Simulation summary

r²SCAN+U and HSE06 predicts that KNiP3O9 (#146) has a longitudinal e_max of 0.13 C/m2, a maximum longitudinal piezoelectric strain constant of 1.8 pC/N, a maximum shear piezoelectric coefficient d of 3.2 pC/N, a hydrostatic piezoelectric strain coefficient (magnitude) of 1.5 pC/N, a longitudinal piezoelectric g constant maximised over direction of 43.2 mV m/N and a largest squared electromechanical coupling coefficient for thickness vibration of 0.4 %. r2SCAN gives Li8N2Te (#109) a longitudinal e_max of 0.38 C/m2, a maximum longitudinal piezoelectric strain constant of 4.8 pC/N, a maximum shear piezoelectric coefficient d of 11.5 pC/N, a hydrostatic piezoelectric strain coefficient (magnitude) of 1.9 pC/N, a longitudinal piezoelectric g constant maximised over direction of 35.0 mV m/N and a largest squared electromechanical coupling coefficient for thickness vibration of 1.1 %. r²SCAN+U and HSE06 predicts that NiCr3(PO4)4 (Pm) has a longitudinal e_max of 0.24 C/m2, a maximum longitudinal piezoelectric strain constant of 1.9 pC/N, a maximum shear piezoelectric coefficient d of 4.3 pC/N, a hydrostatic piezoelectric strain coefficient (magnitude) of 0.3 pC/N, a longitudinal piezoelectric g constant maximised over direction of 24.4 mV m/N and a largest squared electromechanical coupling coefficient for thickness vibration of 0.4 %. r²SCAN+U and HSE06 gives Co3FeSe4 (#8) a longitudinal e_max of 0.30 C/m2, a maximum longitudinal piezoelectric strain constant of 6.4 pC/N, a maximum shear piezoelectric coefficient d of 11.9 pC/N, a hydrostatic piezoelectric strain coefficient (magnitude) of 3.1 pC/N, a longitudinal piezoelectric g constant maximised over direction of 77.0 mV m/N and a largest squared electromechanical coupling coefficient for thickness vibration of 1.8 %. r2SCAN predicts that ZnGeTeO6 (#149) has a longitudinal e_max of 0.01 C/m2, a maximum longitudinal piezoelectric strain constant of 0.2 pC/N, a maximum shear piezoelectric coefficient d of 1.6 pC/N, a hydrostatic piezoelectric strain coefficient (magnitude) of 0.0 pC/N, a longitudinal piezoelectric g constant maximised over direction of 1.4 mV m/N and a largest squared electromechanical coupling coefficient for thickness vibration of 0.0 %. r2SCAN predicts that K3MnCrO8 (#160) has a longitudinal e_max of 0.10 C/m2, a hydrostatic piezoelectric strain coefficient (magnitude) of 2.1 pC/N, a longitudinal piezoelectric g constant maximised over direction of 24.8 mV m/N, a largest squared electromechanical coupling coefficient for thickness vibration of 0.3 %, a maximum thickness-shear electromechanical coupling coefficient k² of 0.2 % and a maximum e31,f of 0.09 C/m2. r²SCAN+rVV10 and r²SCAN gives SrCaTeSe (#160) a longitudinal e_max of 0.10 C/m2, a maximum longitudinal piezoelectric strain constant of 1.2 pC/N, a maximum shear piezoelectric coefficient d of 2.1 pC/N, a hydrostatic piezoelectric strain coefficient (magnitude) of 0.7 pC/N, a longitudinal piezoelectric g constant maximised over direction of 12.8 mV m/N and a largest squared electromechanical coupling coefficient for thickness vibration of 0.1 %. r2SCAN predicts that Ag2MgGeS4 (#31) has a longitudinal e_max of 0.39 C/m2, a maximum longitudinal piezoelectric strain constant of 7.5 pC/N, a maximum shear piezoelectric coefficient d of 15.1 pC/N, a hydrostatic piezoelectric strain coefficient (magnitude) of 0.5 pC/N, a longitudinal piezoelectric g constant maximised over direction of 98.2 mV m/N and a largest squared electromechanical coupling coefficient for thickness vibration of 2.0 %. r2SCAN predicts that SnO (tin monoxide) (#19) has a longitudinal e_max of 0.27 C/m2, a maximum longitudinal piezoelectric strain constant of 10.9 pC/N, a maximum shear piezoelectric coefficient d of 43.6 pC/N, a hydrostatic piezoelectric strain coefficient (magnitude) of 0.0 pC/N, a longitudinal piezoelectric g constant maximised over direction of 92.6 mV m/N and a largest squared electromechanical coupling coefficient for thickness vibration of 1.2 %. r2SCAN gives Er3CuSiS7 (#173) a longitudinal e_max of 1.77 C/m2, a maximum longitudinal piezoelectric strain constant of 46.4 pC/N, a maximum shear piezoelectric coefficient d of 50.2 pC/N, a hydrostatic piezoelectric strain coefficient (magnitude) of 12.9 pC/N, a longitudinal piezoelectric g constant maximised over direction of 194 mV m/N and a largest squared electromechanical coupling coefficient for thickness vibration of 21.3 %. r2SCAN gives Nb2Rh2InSb (I-42d) a longitudinal e_max of 1.00 C/m2, a maximum longitudinal piezoelectric strain constant of 7.2 pC/N, a maximum shear piezoelectric coefficient d of 12.6 pC/N, a hydrostatic piezoelectric strain coefficient (magnitude) of 0.0 pC/N, a longitudinal piezoelectric g constant maximised over direction of 23.9 mV m/N and a largest squared electromechanical coupling coefficient for thickness vibration of 1.3 %. r2SCAN gives MgCdSi2As4 (#82) a longitudinal e_max of 0.11 C/m2, a maximum longitudinal piezoelectric strain constant of 1.3 pC/N, a maximum shear piezoelectric coefficient d of 2.4 pC/N, a hydrostatic piezoelectric strain coefficient (magnitude) of 0.0 pC/N, a longitudinal piezoelectric g constant maximised over direction of 11.7 mV m/N and a largest squared electromechanical coupling coefficient for thickness vibration of 0.1 %. r²SCAN+U and HSE06 gives MgNiGa4O8 (R3m) a longitudinal e_max of 0.33 C/m2, a maximum longitudinal piezoelectric strain constant of 1.4 pC/N, a maximum shear piezoelectric coefficient d of 2.6 pC/N, a hydrostatic piezoelectric strain coefficient (magnitude) of 0.2 pC/N, a longitudinal piezoelectric g constant maximised over direction of 15.9 mV m/N and a largest squared electromechanical coupling coefficient for thickness vibration of 0.4 %. r2SCAN predicts that hemimorphite (Zn4Si2O7(OH)2·H2O) has a longitudinal e_max of 0.67 C/m2, a maximum longitudinal piezoelectric strain constant of 8.1 pC/N, a maximum shear piezoelectric coefficient d of 8.4 pC/N, a hydrostatic piezoelectric strain coefficient (magnitude) of 3.0 pC/N, a longitudinal piezoelectric g constant maximised over direction of 152 mV m/N and a largest squared electromechanical coupling coefficient for thickness vibration of 7.4 %. r²SCAN+rVV10 and r²SCAN predicts that Bi4Te5S (#8) has a longitudinal e_max of 0.49 C/m2, a maximum longitudinal piezoelectric strain constant of 17.4 pC/N, a maximum shear piezoelectric coefficient d of 36.6 pC/N, a hydrostatic piezoelectric strain coefficient (magnitude) of 9.5 pC/N, a longitudinal piezoelectric g constant maximised over direction of 60.2 mV m/N and a largest squared electromechanical coupling coefficient for thickness vibration of 1.7 %. r²SCAN+U and HSE06 predicts that LaCoIrO6 (#149) has a longitudinal e_max of 0.08 C/m2, a maximum longitudinal piezoelectric strain constant of 2.7 pC/N, a maximum shear piezoelectric coefficient d of 11.4 pC/N, a hydrostatic piezoelectric strain coefficient (magnitude) of 0.0 pC/N, a longitudinal piezoelectric g constant maximised over direction of 16.6 mV m/N and a largest squared electromechanical coupling coefficient for thickness vibration of 0.0 %. r2SCAN gives gamma-calcium metaphosphate a longitudinal e_max of 0.21 C/m2, a maximum longitudinal piezoelectric strain constant of 3.2 pC/N, a maximum shear piezoelectric coefficient d of 5.8 pC/N, a hydrostatic piezoelectric strain coefficient (magnitude) of 0.3 pC/N, a longitudinal piezoelectric g constant maximised over direction of 60.3 mV m/N and a largest squared electromechanical coupling coefficient for thickness vibration of 0.7 %. r²SCAN+rVV10 and r²SCAN predicts that MgHg2S3 (Cmc21) has a longitudinal e_max of 0.60 C/m2, a maximum longitudinal piezoelectric strain constant of 13.8 pC/N, a maximum shear piezoelectric coefficient d of 27.7 pC/N, a hydrostatic piezoelectric strain coefficient (magnitude) of 1.8 pC/N, a longitudinal piezoelectric g constant maximised over direction of 98.3 mV m/N and a largest squared electromechanical coupling coefficient for thickness vibration of 2.9 %. PBEsol+U gives CuFeP2O7 (#1) a longitudinal e_max of 0.28 C/m2, a maximum longitudinal piezoelectric strain constant of 4.3 pC/N, a maximum shear piezoelectric coefficient d of 12.2 pC/N, a hydrostatic piezoelectric strain coefficient (magnitude) of 0.2 pC/N, a longitudinal piezoelectric g constant maximised over direction of 32.5 mV m/N and a largest squared electromechanical coupling coefficient for thickness vibration of 0.3 %. r²SCAN+U and HSE06 predicts that SnNbMoO6 (#102) has a longitudinal e_max of 0.56 C/m2, a maximum longitudinal piezoelectric strain constant of 2.6 pC/N, a maximum shear piezoelectric coefficient d of 5.7 pC/N, a hydrostatic piezoelectric strain coefficient (magnitude) of 1.8 pC/N, a longitudinal piezoelectric g constant maximised over direction of 14.9 mV m/N and a largest squared electromechanical coupling coefficient for thickness vibration of 0.6 %. r2SCAN predicts that Cu2GaBS4 (#82) has a longitudinal e_max of 0.08 C/m2, a maximum longitudinal piezoelectric strain constant of 0.8 pC/N, a maximum shear piezoelectric coefficient d of 2.5 pC/N, a hydrostatic piezoelectric strain coefficient (magnitude) of 0.0 pC/N, a longitudinal piezoelectric g constant maximised over direction of 9.3 mV m/N and a largest squared electromechanical coupling coefficient for thickness vibration of 0.0 %. r2SCAN gives orthorhombic lanthanum dititanate (#36) a longitudinal e_max of 5.26 C/m2, a maximum longitudinal piezoelectric strain constant of 43.5 pC/N, a maximum shear piezoelectric coefficient d of 47.1 pC/N, a hydrostatic piezoelectric strain coefficient (magnitude) of 24.5 pC/N, a longitudinal piezoelectric g constant maximised over direction of 70.0 mV m/N and a largest squared electromechanical coupling coefficient for thickness vibration of 26.6 %. r2SCAN predicts that ScTaO4 (scandium tantalate) (#30) has a longitudinal e_max of 2.38 C/m2, a maximum longitudinal piezoelectric strain constant of 12.3 pC/N, a maximum shear piezoelectric coefficient d of 27.8 pC/N, a hydrostatic piezoelectric strain coefficient (magnitude) of 4.0 pC/N, a longitudinal piezoelectric g constant maximised over direction of 48.7 mV m/N and a largest squared electromechanical coupling coefficient for thickness vibration of 8.1 %. r²SCAN+U and HSE06 gives SrLaMnNbO6 (#7) a longitudinal e_max of 0.55 C/m2, a maximum longitudinal piezoelectric strain constant of 3.0 pC/N, a maximum shear piezoelectric coefficient d of 6.0 pC/N, a hydrostatic piezoelectric strain coefficient (magnitude) of 1.8 pC/N, a longitudinal piezoelectric g constant maximised over direction of 10.5 mV m/N and a largest squared electromechanical coupling coefficient for thickness vibration of 0.4 %. r2SCAN predicts that Mg2VO3(PO4) (#8) has a longitudinal e_max of 2.18 C/m2, a maximum longitudinal piezoelectric strain constant of 24.3 pC/N, a maximum shear piezoelectric coefficient d of 26.8 pC/N, a hydrostatic piezoelectric strain coefficient (magnitude) of 9.8 pC/N, a longitudinal piezoelectric g constant maximised over direction of 136 mV m/N and a largest squared electromechanical coupling coefficient for thickness vibration of 21.6 %. r²SCAN+rVV10 and r²SCAN predicts that CsSmSiS4 (#19) has a longitudinal e_max of 0.01 C/m2, a maximum longitudinal piezoelectric strain constant of 0.1 pC/N, a maximum shear piezoelectric coefficient d of 2.2 pC/N, a hydrostatic piezoelectric strain coefficient (magnitude) of 0.0 pC/N, a longitudinal piezoelectric g constant maximised over direction of 1.3 mV m/N and a largest squared electromechanical coupling coefficient for thickness vibration of 0.0 %. r²SCAN+U and HSE06 predicts that CrNb3(PO4)6 (#146) has a longitudinal e_max of 0.17 C/m2, a maximum longitudinal piezoelectric strain constant of 1.6 pC/N, a maximum shear piezoelectric coefficient d of 2.8 pC/N, a hydrostatic piezoelectric strain coefficient (magnitude) of 0.2 pC/N, a longitudinal piezoelectric g constant maximised over direction of 18.0 mV m/N and a largest squared electromechanical coupling coefficient for thickness vibration of 0.2 %. r²SCAN+rVV10 and r²SCAN predicts that Mo2SeS3 (#187) has a longitudinal e_max of 0.00 C/m2, a maximum longitudinal piezoelectric strain constant of 0.0 pC/N, a maximum shear piezoelectric coefficient d of 0.0 pC/N, a hydrostatic piezoelectric strain coefficient (magnitude) of 0.0 pC/N, a longitudinal piezoelectric g constant maximised over direction of 0.1 mV m/N and a largest squared electromechanical coupling coefficient for thickness vibration of 0.0 %. r²SCAN+U+rVV10 and HSE06 gives CoMnS2 (#115) a longitudinal e_max of 0.27 C/m2, a maximum longitudinal piezoelectric strain constant of 15.9 pC/N, a maximum shear piezoelectric coefficient d of 62.1 pC/N, a hydrostatic piezoelectric strain coefficient (magnitude) of 0.0 pC/N, a longitudinal piezoelectric g constant maximised over direction of 164 mV m/N and a largest squared electromechanical coupling coefficient for thickness vibration of 1.5 %. r²SCAN+U and HSE06 gives ZrVSi2O7 (#5) a longitudinal e_max of 0.41 C/m2, a maximum longitudinal piezoelectric strain constant of 1.9 pC/N, a maximum shear piezoelectric coefficient d of 3.1 pC/N, a hydrostatic piezoelectric strain coefficient (magnitude) of 1.9 pC/N, a longitudinal piezoelectric g constant maximised over direction of 24.7 mV m/N and a largest squared electromechanical coupling coefficient for thickness vibration of 0.9 %. r2SCAN predicts that AgMg2GaS4 (#121) has a longitudinal e_max of 0.29 C/m2, a maximum longitudinal piezoelectric strain constant of 4.8 pC/N, a maximum shear piezoelectric coefficient d of 8.9 pC/N, a hydrostatic piezoelectric strain coefficient (magnitude) of 0.0 pC/N, a longitudinal piezoelectric g constant maximised over direction of 71.2 mV m/N and a largest squared electromechanical coupling coefficient for thickness vibration of 1.2 %. r²SCAN+U and HSE06 gives NiSc2SnO6 (R3) a longitudinal e_max of 0.38 C/m2, a maximum longitudinal piezoelectric strain constant of 2.2 pC/N, a maximum shear piezoelectric coefficient d of 4.5 pC/N, a hydrostatic piezoelectric strain coefficient (magnitude) of 1.4 pC/N, a longitudinal piezoelectric g constant maximised over direction of 18.3 mV m/N and a largest squared electromechanical coupling coefficient for thickness vibration of 0.4 %.